Simulation summary

the Y₂NBi (100) surface in No. 129 (d_slab = 6.8 Å) was studied in HSE06 hybrid DFT (remark: doubtful: it includes the strain energy of another functional's geometry), where its specific surface energy equals 1.14 J/m^2. Within HSE06 hybrid DFT, Co substituting for Ni (Co_Ni) in NiCaBa₃ in No. 166 (substitution level 1/7) is found to have an energy of substitution of 1.74 eV.